DFT (r2SCAN) predicts that Pa₄SrO₁₀ (space group I4/mmm) has an interband ε2 (0.5 eV) of 25, an interband ε2 (0.75 eV) of 7.9, an interband ε2 (1 eV) of 3.5, an interband ε2 (1.25 eV) of 2.5, an interband ε2 (1.5 eV) of 0.88 and an interband ε2 (2 eV) of 0.51.
DFT (r2SCAN) predicts that tantalum(V) oxide (space group C2/m) has an electrons per atom (filled shells, Ta 5d) of 2.3, a band centre from the valence band top (filled shells, Ta 5d) of -3.48 eV, an electrons per atom (filled shells, O 2p) of 4.8 and a band centre from the valence band top (filled shells, O 2p) of -2.22 eV.
DFT (r2SCAN) predicts that ZnAs (space group Cm) has an elastic constant (C11) of 127 GPa, an elastic constant (C12) of 58.1 GPa, an elastic constant (C13) of 27.3 GPa, an elastic constant (C22) of 143 GPa, an elastic constant (C23) of 20.4 GPa and an elastic constant (C33) of 108 GPa.
DFT (r2SCAN) predicts that ZnNi₂Mn (space group Fm3̄m) has an interband ε2 (3 eV) of 10 and an interband ε2 (5 eV) of 5.9.